Simulation summary

Sc3InN4 (space group Pm-3m, cubic)
functional: rev-vdW-DF2
remark: doubtful: it includes the strain energy of another functional's geometry
energy of mixing from ScN and InN in the Fm-3m structure: 56.71 meV/atom